r²SCAN + T-matrix and Boltzmann transport predicts that a Si_Sb center in zinc-blende GaSb (charge state -1, free-carrier scattering neglected, defect concentration 1 × 10²⁰ cm⁻³) (remark: this method missed its lab check on dopants that give free carriers; the defect's scattering is probably a little low) has a lattice thermal conductivity at 200 K of 37.9 W/(m K), a lattice thermal conductivity at 400 K of 20.1 W/(m K) and a lattice thermal conductivity at 600 K of 13.1 W/(m K).
B3LYP-D4/C-PCM gives the GaP model cluster GaCl2(H2O)-PH2 at the third transition state of its gallium–phosphorus bond cleavage by HF in aqueous medium (3 further explicit waters, etchant at 1 mol/L, a path on which the metal first binds the new group; at this point: Ga-P breaks) a Ga-P distance (bond to the leaving group) of 3.157 Å and a magnitude of the imaginary frequency of 68 cm-1.
r²SCAN+rVV10 gives the band of the bend of SiH bonded to Ge and two Si (2 modes per cell) at the reacting site after the step GeH3* → GeH* + H2(g) (at two bonded surface atoms (Ge-GeH3 and Ge-H)) on Si(110) slab with H atoms on the remaining surface sites (1.3 nm² supercell) (remark: the product may have lower forms) a harmonic wavenumber of the band's lowest mode of 623 cm-1 and a harmonic wavenumber of the band's highest mode of 643 cm-1.
HSE06 ΔSCF on r²SCAN+rVV10 geometries predicts that a Zr atom (in C8H26N4Zr; bonded to 4 N, and to 2 O of the surface) of reacted Zr(NMe2)4 (turned into C8H26N4Zr (with H2 from the slab, on O)) on (101)-oriented α-cristobalite SiO2 with a single-silanol surface concentration of 4.9 × 10¹⁴ cm⁻² (θ = 0.61 nm⁻²) (remark: its lab check passed, but had no case like this; its calibration, in a metal, may not carry over; other products may be lower; less sure for a transition metal in a compound) has a core-level Zr 3d5/2 binding energy (from the vacuum level of the adsorbate-free surface, calibrated to one measured line) of 186.98 eV.
transition-state theory on rev-vdW-DF2//r²SCAN+rVV10 gives HfCl4 adsorbed on a full inhibitor layer of diethyl sulfide (bound by Et2S → C2H5S* + C2H5*; 2.7 per nm²), less one molecule per cell, on bare W(110) (1.48 nm² cell, gas at 10 Pa) (remark: not checked against measurements; with estimated vibrations) a log10 of the equilibrium fractional coverage by the intact molecule, ignoring reactions (250 °C) of 0.0.
B3LYP-D4/C-PCM gives Si-Cl bond scission (SiO2 with Cl residue, cluster model: Si(OSiH3)3-Cl, etchant: OH⁻, solvent: water) (direct mechanism with no adduct intermediate, 3 additional explicit waters, etchant concentration 1 mol/L) (remark: this method missed its lab check) a Gibbs energy rise at 25 °C (between the two points that set ωB97M-V's barrier) of 58.4 kJ/mol.
B2GP-PLYP-D3(BJ)//ωB97X-D3(BJ) predicts that the gas-phase dissociative ionization e⁻ + MoMeF → MoF + CH3⁺ + 2 e⁻ (remark: not checked against measurements) has a thermochemical threshold energy at 0 K of 12.22 eV.
HSE06//r²SCAN+rVV10 gives the hydroxylated MgO(111) surface (13.1 bridging OH per nm²) after adsorption of 2.2 HF per nm² (surface unit cell of 0.92 nm²) (remark: a rebuilt layer, which a real surface needn't reach) a highest occupied level of the slab's upper half (relative to vacuum) of -5.83 eV and a lowest unoccupied level of the slab's upper half (relative to vacuum) of -1.04 eV.